Ag3Sn in Pmmn, #59, D0a with b < c < a, relaxed shear, slip plane (010), shear direction [100]
functional: PBEsol
remark: the same calculation in r2SCAN missed its lab check
theoretical shear strength at the first true-stress peak: 2.74 GPa